Computed values

According to HSE, Mg2Pd3Si (R-3m) has an average DOS within approximately ±0.4 eV of the Fermi level of 0.201 states/eV per atom.